PW91 gives a (111) surface slab of silver (roughly 12 Å in thickness, outermost Ag sites occupied by Au) a workfunction of 5.0 eV.

LDA predicts that the (001) face of NiBi2 (No. 12) (5.5-Å-thick slab) has a workfunction of 4.2 eV.

PBEsol gives the (110) face of PbGe (No. 216) (11.4-Å-thick slab) a workfunction of 4.3 eV.

PBE predicts that the (110) face of VMnN (No. 109) (4.2-Å-thick slab) (remark: doubtful) has a workfunction of 3.9 eV.

When ZrN (Fm-3m) is measured, the work function is 3.9 eV. PW91 predicts that the (001) surface of rock-salt ZrN (Fm-3m) (13.7 Å film) has a workfunction of 2.0 eV.

PBE gives the (101) face of PtSi4 (No. 125) (7.3-Å-thick slab) a workfunction of 4.6 eV.

PBE gives the (110) surface of FeAl (Pm-3m) (16.3 Å film) a workfunction of 4.5 eV.

LDA predicts that the (10-10) face of Sc2In (No. 194) (8.6-Å-thick slab) has a workfunction of 3.9 eV.

optB88-vdW predicts that the (111) face of cubic titanium hydride (7.7-Å-thick slab) has a workfunction of 4.4 eV.

r2SCAN gives rhenium replacing molybdenum in a sheet of molybdenum disulfide (1 of 12 replaced) a workfunction of 4.3 eV.

LDA gives a (110) film of CoSi (about 10 Å thick) (remark: doubtful) a workfunction of 5.1 eV.

r2SCAN gives the (001) face of RuIn3 (No. 136) (7.2-Å-thick slab) a workfunction of 4.3 eV.

AM05 gives the (010) face of TiTaSi4 (No. 38) (7.1-Å-thick slab) a workfunction of 4.6 eV.

PBE gives the (100) surface of IrNiGe2 (Pmn21) (7.2 Å film) a workfunction of 4.7 eV.

r2SCAN predicts that the (100) surface of TaW2Si6 (C2/m) (15.8 Å film) has a workfunction of 4.4 eV.

PBEsol predicts that gold replacing iron in a sheet of iron(II) sulfide (doped with 25% gold) has a workfunction of 4.6 eV.